SG4 run on Ni8 Ta1 V1 (Pmmm, #47) finished: mean density of states in a window of roughly ±0.2 eV centred on EF = 1.464 states/eV per atom
TASK run on Cd1 P1 Sb1 (R3m, #160) finished: mean density of states in a window of roughly ±0.2 eV centred on EF = 0.322 states/eV per atom, mean Fermi velocity ⟨vF⟩ = 9.047 10⁵ m/s
HISS run on Ta2Si (ditantalum silicide) (I4/mcm, #140), uniaxial [100] strain of +1.6% finished: volume per atom = 15.9 Å3/atom
r²SCAN+D3(BJ)+SOC run on Cu1 Ir3 La2 Zn4 (P-4m2, #115), at the lattice parameters of La2Ir3CuAl4 finished: mean density of states in a window of roughly ±0.2 eV centred on EF = 0.397 states/eV per atom
MS-PBEl run on Co3 Nb2 Ti4 (P-3m1, #164) finished: total magnetic moment per atom = 0.24 Bohr magnetons per atom
HSE06+D3(BJ) run on Cl5 H1 Si2 (P2_1/c, #14), at 0.5 GPa finished: computed VBM–CBM gap = 5.96 eV
r²SCAN+D3(BJ)-ATM run on Ba1 O6 Sr1 Ta1 Zr1 (P4_2/mmc, #131) finished: E_f = -3.39 eV atom⁻¹
GGA-PBEsol run on FeTi2Si2 (Immm) (remark: without LO-TO splitting) finished: highest Γ-point phonon frequency = 504 1/cm
r²SCAN run on As1 Ba4 I1 Te2 (I4/mmm, #139), at the lattice parameters of Ba4SbTe2I finished: electron effective mass = 0.38 m0
r²SCAN run on WAu3 (Pmmn), -0.75% uniaxial strain along [010] finished: mean density of states in a window of roughly ±0.2 eV centred on EF = 1.041 states/eV per atom, strain energy = 0.378 meV/atom, σ (uniaxial, tension positive) = -0.946 GPa
HSE06+BSE run on Br3 H1 (P2_1/m, #11) finished: median energy of optical excitations = 6.777 eV
r²SCAN run on Ti2BiSb3 (Fmm2), +0.5% biaxial strain in the (001) plane finished: a = 5.866 Å, unit-cell parameter b = 9.691 Å, unit cell dimension c = 9.497 Å, theoretical density = 8.243 g/cm3, mean NN distance = 2.936 Å, shortest Bi–X distance (X in the first shell) = 2.937 Å